First-principles data

In₆GaP₂As₅ (R3m) by r2SCAN0 -> theoretical smallest direct gap 1.159 eV
Na2CuSiS2Se2 (Fmm2) by PBEsol -> theoretical band gap 0.00 eV
AgSe (C2/m) by AM05 -> density of states within about 0.4 eV of the Fermi level 0.370 states/eV per atom
Ga6PAs4Sb (P3m1) by PET-OMat-S (machine-learned potential) -> formation energy -0.28 eV/atom